Computed values

r²SCAN+rVV10 gives the reaction Hf(NMe2)4 → Hf(NMe2)3* + NMe2* (Hf(NMe2)4 = tetrakis(dimethylamido)hafnium) at a full inhibitor layer of phenol (bound by phenol → C6H5O* + ½ H2; 2.5 per nm²), less one molecule per cell, on clean Ru(0001) surface (surface cell area 1.57 nm²) (remark: not checked against measurements; the inhibitors move aside, over an unknown barrier) an energy of the transition state with respect to the separated reactants of -0.41 eV, an activation energy from the adsorbed state of 0.73 eV, a TS energy on the inhibited surface relative to that on the uninhibited surface, each at its best site of 2.79 eV and a reaction energy from the separated reactants to the adsorbed products of -2.43 eV.

optB88-vdW//r²SCAN+rVV10 gives the reaction O-[C5H10F3Si]* + MoCl5 → O-MoCl4* + [C5H10F3Si]Cl at a full inhibitor layer of (dimethylamino)dimethyl(3,3,3-trifluoropropyl)silane (bound by SiMe2(C2H4CF3)(NMe2) + H* → SiC5H10F3* + C2H7N; 2.1 per nm²) on amorphous SiO2 with 4.1×10¹⁴ OH/cm² (surface cell area 1.45 nm²) (remark: not checked against measurements; one patch of a glass that a learned potential made; the slab has a lower form) an energy of the transition state with respect to the separated reactants of 1.49 eV, an activation energy from the adsorbed state of 2.30 eV, a reaction energy from the separated reactants to the adsorbed products of 0.12 eV and a ΔEr for non-interacting reactants going to non-interacting products of 0.51 eV.

optB88-vdW//r²SCAN+rVV10 gives the reaction Mo(cht)(CO)3 → C10H7MoO3* + H* (by C-H scission, on the surface's metal atoms; Mo(cht)(CO)3 = tricarbonyl(cycloheptatriene)molybdenum) at a full inhibitor layer of 3-hexyne (bound by hexyne → C6H9* + ½ H2; 2.8 per nm²) on pristine TiN(100) (surface cell area 1.78 nm²) (remark: not checked against measurements) an energy of the transition state with respect to the separated reactants of 1.73 eV, an activation energy from the adsorbed state of 2.52 eV and a TS energy on the inhibited surface relative to that on the uninhibited surface, each at its best site of 2.18 eV.

optB88-vdW//r²SCAN+rVV10 gives the reaction HfCpCl3 → Hf(C5H5)Cl2* + Cl* (HfCpCl3 = trichloro(cyclopentadienyl)hafnium) at a full inhibitor layer of acetic acid (bound by AcOH → C2H3O2* + ½ H2; 6.7 per nm²) on clean Cu(111) surface (surface cell area 1.48 nm²) (remark: not checked against measurements; an unconfirmed saddle; the inhibitors move aside, over an unknown barrier) an energy of the transition state with respect to the separated reactants of 0.36 eV, an activation energy from the adsorbed state of 0.91 eV and a TS energy on the inhibited surface relative to that on the uninhibited surface, each at its best site of 1.00 eV.

rev-vdW-DF2//r²SCAN+rVV10 predicts that the reaction Hf(NMe2)4 → Hf(NMe2)3* + NMe2* (Hf(NMe2)4 = tetrakis(dimethylamido)hafnium) at a full inhibitor layer of 3-hexyne (bound by hexyne + H* → C6H11*; 2.7 per nm²), less one molecule per cell, on amorphous MoO3 with 4.1 OH per nm² (a model of molybdenum's native oxide) (1.46 nm² cell) (remark: not checked against measurements; a surface atom is drawn up, over an unknown barrier; from a constrained structure, not a true saddle; one patch of a glass that a learned potential made) has an energy of the transition state with respect to the separated reactants of -0.83 eV and a TS energy on the inhibited surface relative to that on the uninhibited surface, each at its best site of 0.25 eV.

r²SCAN+rVV10 gives the reaction O-H* + ZrCp(NMe2)3 → O-Zr(C5H5)(NMe2)2* + HNMe2 (ZrCp(NMe2)3 = (cyclopentadienyl)tris(dimethylamido)zirconium) at a full inhibitor layer of (dimethylamino)trimethylsilane (bound by SiMe3(NMe2) + H* → SiC3H9* + C2H7N; 2.5 per nm²) on amorphous HfO2 with 6.7×10¹⁴ OH/cm² (surface cell area 1.19 nm²) (remark: not checked against measurements; a surface atom is drawn up, over an unknown barrier; an unconfirmed saddle; one patch of a glass that a learned potential made) an energy of the transition state with respect to the separated reactants of 1.21 eV and an activation energy from the adsorbed state of 1.99 eV.

rev-vdW-DF2//r²SCAN+rVV10 predicts that the reaction MoCl5 → MoCl4* + Cl* at a full inhibitor layer of butanal (bound by butanal → C4H7O* + ½ H2; 5.4 per nm²) on clean Pt(111) surface (surface cell area 1.67 nm²) (remark: not checked against measurements; the inhibitors move aside, over an unknown barrier; the reference layer relaxed to a lower form) has an energy of the transition state with respect to the separated reactants of 1.10 eV and a TS energy on the inhibited surface relative to that on the uninhibited surface, each at its best site of 3.46 eV.

r²SCAN+rVV10 predicts that the reaction N-H* + HfCl4 → N-HfCl3* + HCl at a full inhibitor layer of pinacolborane (bound by HBpin + H* → BC6H12O2* + H2; 1.7 per nm²), less one molecule per cell, on a-Si3N4 surface bearing 4.3 NH2 groups and 4.3 NH groups per nm² (surface cell area 1.16 nm²) (remark: not checked against measurements; its edge-sharing tetrahedra may be unusually reactive; one patch of a glass that a learned potential made; the slab has a lower form) has an energy of the transition state with respect to the separated reactants of -1.22 eV, an activation energy from the adsorbed state of 0.83 eV, a TS energy on the inhibited surface relative to that on the uninhibited surface, each at its best site of 0.06 eV, a reaction energy from the separated reactants to the adsorbed products of -1.33 eV and a ΔEr for non-interacting reactants going to non-interacting products of -0.76 eV.